We ran MACE-MPA-0 (machine-learned potential) on monoclinic Co3Ni2O8 (space group #12) and found that its lowest optical phonon at the zone centre (negative if imaginary) is 144.4 cm⁻¹.